r2SCAN+rVV10 predicts that the band of the bend of OH bonded to two Zn (mixed with the bend of OH bonded to Ga; the higher in wavenumber of 2 such; one mode per cell) at the reacting site before the step O-H* + O-SiH2(NHtBu)* → (O)2SiH2* + tBuNH2 (earlier: SiH2(NHtBu)2 binds at O-H and loses NHtBu as tBuNH2) on OH-terminated amorphous InGaZnO₄ (6.9 OH nm⁻²) (1.2 nm² cell) (remark: one small patch, and a learned potential made the glass) has a portion of the band attributable to the stated motion of 66 %.